PaLa2RbO6 in P-3m1, trigonal, temperature: 300 by Boltzmann equation in PET-MAD, on a structure that the potential relaxed and DFT didn't -> mean phonon thermal conductivity κ_ph at room temperature from the Peierls-Boltzmann equation with a learned interatomic potential 3.35 W m⁻¹ K⁻¹, BTE-calculated κ_latt in the direction of easiest heat flow at room temperature (ML interatomic potential) 4.45 W m⁻¹ K⁻¹, lattice thermal conductivity along the least conductive direction at room temperature (BTE, machine-learned potential) 1.14 W m⁻¹ K⁻¹, lattice thermal conductivity anisotropy ratio κ_max/κ_min at room temperature (BTE, machine-learned potential) 3.91, MLIP-BTE average κ_lat at room temperature with no isotope scattering 3.36 W m⁻¹ K⁻¹, average phonon linewidth as a percentage of frequency at room temperature from a BTE calculation with a machine learning potential (MLP) 3.3 %
Re3C in P6_3/mmc, hexagonal by r2SCAN meta-GGA -> magnetic moment per atom 0.0 μB per atom